DFT results

formula & space group & theory & net μ_spin (SOC) [μB per formula unit] \\
\hline
Zr2Ir3Sn2 & R3m & DFT (r2SCAN) & 0.89 \\